compound, symmetry, method, calculated band gap [eV]
La6BiSe12, R-3, PBEsol, 0.0